| Crystal | Symmetry | Case | Functional | Remark | Result |
|---|---|---|---|---|---|
| K2GaF5 (potassium gallium fluoride) | P4/mmm | - | WC | - | theoretical smallest valence-to-conduction band gap at the same k-point 5.921 eV |
| K2InCl5 (potassium indium chloride) | C2 | - | r²SCAN | - | electron band mass 0.73 m_0 |
| Sc-Zn-In compound Sc2ZnIn | P4/mmm | +6.75% [100]/[001] shear strain | GGA-PBEsol | without LO-TO splitting | top zone-centre optical mode 231 cm-1 |
| Mo-Pt-Cu compound Mo2PtCu | Pmm2 | - | r²SCAN | - | electron-phonon coupling parameter 0.418; electron mean free path (EMFP) at 300 K 6.270 nm |
| Co2HfSi2 (cobalt hafnium silicide) | I4/mmm | ε_biax = +0.75% in the (100) plane | r2SCAN+rVV10 | - | V/N 13.1 Å³/atom |
| BaSr2Ga4O9 (barium strontium gallium oxide) | R32 | - | MACE-MPA-0+D3(BJ) (machine-learned potential) | without LO-TO splitting | top zone-centre optical mode 698 cm-1 |
| As1 Fe4 P3 Te4 | P1 | - | GGA-PBEsol | - | theoretical energy gap 0.71 eV |
| SrMg2N2 (strontium magnesium nitride) | P-3m1 | +1.5% strain along [1-100], no Poisson relaxation | HSE | - | theoretical smallest valence-to-conduction band gap at the same k-point 2.776 eV |
| Nb-W compound NbW3 | Immm | - | r2SCAN+SOC | - | DOS near EF (about ±0.2 eV) 0.365 states/eV per atom; avg. Fermi velocity vF 7.565 10⁵ m/s |
| SrCuInS3 (strontium copper indium sulfide) | Cmcm | - | HSE | - | theoretical energy gap 1.60 eV |
| Ta-Mo compound TaMo4 | I4/m | (001) biaxial strain, ε∥ = +3.6%, ε⊥ = 0 | r²SCAN | - | DOS near EF (about ±0.2 eV) 0.478 states/eV per atom; strain energy 73.39 meV atom⁻¹; average in-plane normal stress (+ tensile, − compressive) 18.75 GPa |
| Zr-Ta-Nb compound ZrTa2Nb3 | P4/mmm | - | GGA-PBEsol | - | enthalpy of formation 0.04 eV/atom |